Calculated properties

At the r2SCAN+U+rVV10 level, Ge2 Mn1 Se4 [C2/m, No. 12] shows a formation energy from the elements of -0.4 eV atom⁻¹.